Simulation summary

Formula & Space group & Method & Result \\
\hline
SrLaIn₄ & F4̄3m & r²SCAN & shortest In–In distance 3.09 Å; closest La–In contact distance 3.63 Å; closest Sr–In contact distance 3.63 Å \\
BaCdGaF₇ & C2/c & r²SCAN & electron effective mass perpendicular to the ab plane 0.52 m_0; conduction-band effective mass along b 0.56 m_0; electron mass parallel to the a-axis 0.64 m_0 \\
SrPd5Ag7 & Imm2 & r²SCAN & ρλ along the worst axis 24.5 ×10⁻¹⁶ Ω m² \\
Hf₂MoCo₃ & P6₃/mmc & r²SCAN & ΔHf -0.19 eV per atom \\